DFT results

We ran transition-state theory on HSE06-D3(BJ)//r2SCAN+rVV10 on the etch step (*O)2SiF2 + HCl(g) → (*O)SiClF2 + *OH (HCl breaking the Si-O back bond; once the site has reacted with 1 HF) on α-quartz SiO$_2$(10$\bar{1}$0) with 7.6 vicinal silanols per nm² (A$_{cell}$ = 1.31 nm²) (remark: r2SCAN+rVV10 missed its lab check on barriers) and found that its log10 of the elementary-step rate per free surface site in s⁻¹ from the gas at p = 1 Torr and T = 25 °C is -18.8, its log10 of the elementary-step rate per free surface site in s⁻¹ from the gas at p = 1 Torr and T = 250 °C is -9.9, its log10 of the elementary-step rate per free surface site in s⁻¹ from the gas at p = 1 Torr and T = 600 °C is -5.1, its log10(k/s⁻¹) for barrier crossing from the adsorbed state at 25 °C is -14.7, its log10(k/s⁻¹) for barrier crossing from the adsorbed state at 250 °C is -3.4 and its log10(k/s⁻¹) for barrier crossing from the adsorbed state at 600 °C is 2.6.